Calculated properties

Y2InGa2As5 (I4mm)
functional: r2SCAN meta-GGA
average volume per atom: 22.4 Å³/atom

α-N (Pa-3, cubic), input structure: Pa-3
functional: rev-vdW-DF2
energy relative to the R-3c phase: -1.17 meV per atom